With DFT (r2SCAN), we obtain for a Zn atom (bonded to 4 O; 3.54 Å from the defect) at an O vacancy holding one H (charge +1; as H on metal; the missing O was bonded to 3 In and 1 Zn; nearest metals Zn at 1.9 Å, In at 2.2 Å, In at 2.6 Å, In at 2.7 Å and Zn at 2.7 Å) in amorphous In-Zn-O with In:Zn = 1:1 (remark: such values missed their lab check; a learned potential made the glass) a quadrupole coupling C_Q of ⁶⁷Zn of 26.4 MHz and a field-gradient asymmetry η of 0.81. With harmonic transition-state theory on r2SCAN+rVV10//rev-vdW-DF2, we obtain for the reaction Ir(EtCp)(cod)* → Ir(cyclo[CCH2CH2CHCHCH2CH2CH])(EtCp)* + H* on Ir(111) precovered with 5.6 NH per nm² (1.61 nm² cell, cod: 1,5-cyclooctadiene) (remark: the same calculation in rev-vdW-DF2 missed its lab check on clean surfaces' barriers; the layer has a lower arrangement that the search missed; the layer rearranges into a higher form than its reference, and a lower one may exist; the search may have missed a lower arrangement of the layer; may be too fast, as any rise to the separated fragments isn't counted) a log10 of the forward rate constant in s⁻¹ (200 °C) of 2.3, a log10 of the forward rate constant in s⁻¹ (300 °C) of 4.2 and a log10 of the forward rate constant in s⁻¹ (400 °C) of 5.6. Calculations on O-deficient, N-doped tetragonal ZrO2 (P42/nmc) with 3.12% N on anion sites and 1.56% compensating vacancies on O sites (clamped to the polar phase's (111) plane at -2% biaxial strain, in its own lowest orientation, Zr32O61N2 cell) with DFT (r2SCAN) (remark: not checked against measurements; the tetragonal cell is distorted, and is tetragonal only on average) yield a shortest edge of the pseudocubic cell of 5.093 Å, a middle edge of the pseudocubic cell of 5.093 Å and a longest edge of the pseudocubic cell of 5.202 Å. With DFT (r2SCAN), we obtain for the Σ53 (6-41)[11-2] symmetric tilt grain boundary in rock-salt TiN a shortest N-N distance of 2.64 Å, a shortest N-Ti distance of 1.91 Å and a shortest Ti-Ti distance of 2.74 Å. Calculations on the 180° domain wall on (010) in polar orthorhombic (Pca21) HfO2 (with the tetragonal pattern reversed and the polar layers in register, which is locally Pbca) with DFT (r2SCAN) (remark: not checked against measurements) yield a wall energy of -27.4 mJ/m², a barrier for the whole wall to move one step (with oxygen staying in its cation tetrahedron) of 585.8 mJ/m² and a change in polarization across the wall (with oxygen staying in its cation tetrahedron) of 104.2 μC/cm². Calculations on the reaction As (adatom) + Si (top layer) → As (top layer) + Si (adatom) (an adatom's exchange into the top layer) on clean Si(001)-2×1, strained by +1.5% in its plane (2.44 nm² cell) with rev-vdW-DF2//r2SCAN+rVV10 (remark: not checked against measurements; a bare dimer is flat rather than buckled in some state; on this stretched face a flat dimer may be lower) yield a reaction energy of -0.30 eV. Calculations on a two-atom system of uncharged Ti and Ir in free space (lowest electronic state found, head-on collision, by centre-of-mass energy) with scalar-relativistic PBE0 (remark: not checked against measurements) yield a distance of closest approach (at 300 eV) of 0.846 Å, a distance of closest approach (at 1000 eV) of 0.632 Å and a distance of closest approach (at 3000 eV) of 0.4519 Å. Calculations on the Σ17 [001](410) symmetric tilt grain boundary in CsCl-type RhAl with RPBE (remark: not checked against measurements) yield a grain boundary energy of 1.311 J/m². Calculations on the band of the Si-H stretch of SiH bonded to three Si (one mode per cell) at the reacting site before the step Si-H* + Si(nPr)(OMe)3 → Si-Si(nPr)(OMe)2* + MeOH on Si(100)-(2×1), with one H on each dimer atom (1.2 nm² cell) with r2SCAN+rVV10 yield a mean length of the stretching bonds of 1.493 Å and a Cartesian force constant between the bond's two atoms (along the bond) of 16.1 eV/Å². With rev-vdW-DF2//r2SCAN+rVV10, we obtain for a full inhibitor layer of CF3COOH (bound by CF3COOH + OH* → C2O2F3* + H2O) on amorphous Al2O3 with 7.2 OH per nm² (1.11 nm² cell, 3.6 molecules per nm²) (remark: r2SCAN+rVV10 missed its lab check on layers' densities and losses; one patch of a glass that a learned potential made; the slab has a lower form) a mean reaction energy per molecule of -0.54 eV and a reaction energy of putting back the most weakly held molecule of -0.17 eV. Calculations on the reaction TiCpCl3(g) + 3 AlH3(N(CH3)3)(g) → TiAl(s) + AlCp(g) + AlCl3(g) + 3 N(CH3)3(g) + 9/2 H2(g) with r2SCAN+rVV10//rev-vdW-DF2 (remark: this method missed its lab check, putting depositions too far uphill) yield an electronic reaction energy of 2.23 eV, a reaction free energy with each gas at 1 bar (200 °C) of -1.28 eV, a reaction free energy with each gas at 1 bar (300 °C) of -1.95 eV and a reaction free energy with each gas at 1 bar (400 °C) of -2.63 eV. With CCSD(T)//ωB97X-D3(BJ), we obtain for dissociative electron ionisation of an isolated BrO2 molecule giving neutral BrO, O⁺ and 2 outgoing electrons (remark: not checked against measurements) a thermochemical threshold energy at 0 K of 15.59 eV. With HSE06+rVV10 on r2SCAN+rVV10 geometries, we obtain for Ni single atom on a free-standing 1H-MoSe2 monolayer with a single O-for-Se substitution in the top Se layer (where it lands from above, in a periodic sheet of 81 atoms) a highest filled level relative to the vacuum (on the atom's side) of -5.48 eV and a lowest empty level relative to the vacuum (on the atom's side) of -3.84 eV. Calculations on N at the Σ3 (111)[1-10] symmetric tilt grain boundary of bcc Mo (one solute atom per 0.69 nm²) with DFT-PBEsol (remark: only its sign in r2SCAN was checked against measurements) yield a Rice-Wang change in the work of separation per solute atom (negative if embrittling) (solute at its most stable site on either fracture surface) of 0.25 eV. With DFT (r2SCAN), we obtain for a Ga atom (bonded to 4 O; 3.41 Å from the defect) at an O vacancy holding two H (charge 0; as two H on metals; the missing O was bonded to 2 Ga and 2 Zn; nearest metals Ga at 1.9 Å, Zn at 2.3 Å, Zn at 2.7 Å, Zn at 3.0 Å and Ga at 3.0 Å) in amorphous Ga-Zn-O with Ga:Zn = 1:1 (remark: not checked against measurements; a learned potential made the glass; with the core hole its sign may differ) an initial-state Ga 1s binding-energy shift (relative to its element's mean in the defect-free film) of 0.13 eV and an initial-state Ga 1s binding-energy shift (relative to the same atom without the defect) of 0.34 eV. Calculations on an O atom (bonded to 2 In and 1 Ga at 1.83 to 2.16 Å) in low-density a-InGaZnO4 model with ρ = 5.53 g·cm⁻³ (defect-free, quenched sample 3) with HSE06 on r2SCAN geometries (remark: such values missed their lab check; a learned potential made the glass) yield a quadrupole coupling C_Q of ¹⁷O of 5.97 MHz. Calculations on a Si dangling bond back-bonded to three O atoms near the interface of SiO2 on Si0.75Ge0.25(001) strained to Si (3.6 Å into the amorphous SiO2 from interface 2, total charge 0, reaction: Si-H → bare Si + H on a nearby anion) with HISS + transition-state theory with a kT/h prefactor (remark: one path at one site in one model; the same calculation in HSE06 missed its lab check) yield a log10 of the zero-point-corrected forward rate per second (at 125 °C) of -37.6, a log10 of the zero-point-corrected forward rate per second (at 400 °C) of -16.7, a log10 of the zero-point-corrected reverse rate per second (at 125 °C) of -2.7 and a log10 of the zero-point-corrected reverse rate per second (at 400 °C) of 3.9. With r2SCAN+rVV10 with PBEsol's Born charges and ε∞, we obtain for the perovskite compound SrSnO3 ((111) film at 0% biaxial strain, space group Pnma, pseudocubic axes a ≤ b ≤ c, single domain at 0 K and fixed strain) (remark: not checked against measurements) a mean static permittivity of 16.0, a static permittivity normal to the film of 16.8, a static permittivity along a of 16.3, a static permittivity along b of 15.9 and a static permittivity along c of 15.9. With optB88-vdW//rev-vdW-DF2, we obtain for the reaction cyclo[CCCHCHCH]* → CHCHCHCC* on Al-terminated RuAl(100) precovered with 5.6 Cl per nm² (1.07 nm² cell) (remark: the same calculation in rev-vdW-DF2 missed its lab check on clean surfaces' barriers; the surface itself rearranges; the search may have missed a lower arrangement of the layer) a reverse activation barrier from the adsorbed product of 0.76 eV. With ωB97M-V//PBE0-D3(BJ), we obtain for the gas-phase reaction RuCp(allyl)(CO) + H2 → RuCpH(CO) + propene (remark: not checked against measurements) a reaction enthalpy at 298 K of 124.8 kJ/mol, a Gibbs energy of reaction at 298 K and 1 bar of 99 kJ/mol, a Gibbs energy of reaction at 500 K and 1 bar of 82 kJ/mol and a Gibbs energy of reaction at 700 K and 1 bar of 67 kJ/mol. Calculations on the reaction Hf(NMe2)4 → Hf(NMe2)3* + NMe2* (Hf(NMe2)4 = tetrakis(dimethylamido)hafnium) at a full inhibitor layer of pivalic acid (bound by tBuCOOH → C5H9O2* + ½ H2; 3.4 per nm²) on bare (111) face of copper (1.48 nm² cell) with r2SCAN+rVV10 (remark: an unconfirmed saddle; the inhibitors move aside, over an unknown barrier) yield a Bader charge of the reacting Cu atom at the transition state of 0.22 e, a Bader charge of the reacting Hf atom at the transition state of 2.35 e and a Bader charge of the reacting N atom at the transition state of -1.11 e. Calculations on the gas-phase reaction TaCl4(OMe) → TaHCl4 + HCHO with PBE0-D3(BJ) (remark: not checked against measurements) yield a reaction enthalpy at 298 K of 244.7 kJ/mol and a reaction entropy at 298 K and 1 bar of 154 J/(mol K). Calculations on a Ga atom (bonded to 4 O at 1.80 to 1.87 Å) (the lower in coupling of 2 such) in amorphous indium gallium zinc oxide with an atomic ratio of In:Ga:Zn = 1:4:1 (defect-free, quenched sample 2) with LAK on r2SCAN geometries (remark: such values missed their lab check; a learned potential made the glass) yield a quadrupole coupling C_Q of ⁷¹Ga of 13.9 MHz. With dielectric-dependent range-separated hybrid r2SCAN, we obtain for substitutional CO at the Se site in a freestanding InSe monolayer (remark: the defect holds the carrier little better than the perfect sheet does; a charge is only barely stable; such values missed their lab check) a transition level above valence band (+2/+1) of 0.29 eV, a transition level below conduction band (+2/+1) of 2.88 eV and a transition level relative to the vacuum level (+2/+1) of -6.65 eV. Calculations on vanadium (V, which isn't a vacancy) on Al's site in Al7BN8 [Cm] (an ordered alloy, on the 4b site with 4 N neighbours at a mean 1.90 Å) with r2SCAN with HSE06 band edges (remark: a charge may not be stable; the carriers may be the host's own; this method missed its lab check) yield a lowest stable charge of -2 e. With CCSD(T)//ωB97X-D3(BJ), we obtain for dissociative electron ionisation of an isolated GeH3Br molecule giving neutral GeH2Br, H⁺ and 2 outgoing electrons (remark: not checked against measurements) a thermochemical threshold energy at 0 K of 17.12 eV. Calculations on the gas-phase reaction CoBr2 + SiH4 → CoHBr + SiH3Br with transition-state theory on PBE0-D3(BJ) (remark: not checked against measurements; the saddle lies below the separated products; oxidative addition wasn't searched) yield a log10 of the rate per molecule in s⁻¹ under 100 Pa of the co-reactant (200 °C) of -3.5, a log10 of the rate per molecule in s⁻¹ under 100 Pa of the co-reactant (300 °C) of -2.2 and a log10 of the rate per molecule in s⁻¹ under 100 Pa of the co-reactant (400 °C) of -1.3. Calculations on the reaction N-H* + SiH(NMe2)3 → N-Si(NMe2)3* + H2 (SiH(NMe2)3 = tris(dimethylamino)silane) on a-Si3N4 surface bearing 4.3 NH2 groups and 4.3 NH groups per nm² (1.16 nm² cell) with ωB97M-V//r2SCAN+rVV10 (remark: r2SCAN+rVV10 missed its lab check on barriers; its edge-sharing tetrahedra may be unusually reactive; one patch of a glass that a learned potential made; the adsorbed and transition states count from slightly different forms of the surface; the slab has a lower form) yield an activation barrier (from the adsorbed state) of 2.00 eV. Calculations on the gas-phase dissociative ionization e⁻ + AgCp → Ag⁺ + Cp + 2 e⁻ with PBE0-D3(BJ)//ωB97X-D3(BJ) (remark: not checked against measurements) yield a thermochemical threshold energy at 0 K of 9.06 eV. Calculations on the YBr2⁺ + Br + 2e⁻ channel in electron ionization of gaseous YBr3 with B2GP-PLYP-D3(BJ)//ωB97X-D3(BJ) (remark: not checked against measurements) yield a thermochemical threshold energy at 0 K of 11.16 eV. With ωB97M-V//PBE0-D3(BJ), we obtain for gaseous MoCl4(OH) a ground-state spin multiplicity of 2. Calculations on gaseous As(vinyl)3 with PBE0-D3(BJ) yield a As-C distance (centre to ligand) of 1.943 Å, an intrinsic atomic orbital charge on the central As of 0.57 e and a Bader charge on the central As of 0.98 e.